DFT results

gas-phase dissociation Pd(OH)(dmap) → Pd(OH) + dmap, dmap: 1-dimethylamino-2-propoxo by B2GP-PLYP-D3(BJ)//ωB97X-D3(BJ) (remark: not checked against measurements) → D_0 3.36 eV
complexation equilibrium Au(C₃H₄N₂)(H₂O)⁺ + C₃H₄N₂ = Au(C₃H₄N₂)₂⁺ + H₂O in aqueous medium, ligand, in any protonation state: pyrazole by ωB97M-V/SMD//B3LYP-D4 with 12 explicit outer waters (remark: this method missed its lab check; the method's mean absolute error on like measurements is 2.5 log units) → binding constant expressed as log10 K at 25 °C 8.7, ΔrG° at 25 °C -49.7 kJ/mol
rhombohedral LaAlO3 (R-3c), Ca on La's site next to Mg on Al's site, in its lowest form at each charge by HSE06 (remark: rough, as the host's stress is far from linear; it may have changed its form; not checked against measurements) → strain-induced shift in formation energy for the lowest-energy defect orientation, uniaxial stress along [100], +1% strain, q = 0 -79 meV
antipolar orthorhombic Pbca ZrO₂, pinned to the (101) surface mesh of the polar phase at +3% biaxial strain, own lowest-energy film orientation by r2SCAN (remark: not checked against measurements) → energy relative to the polar orthorhombic Pca2_1 film 2.7 meV per formula unit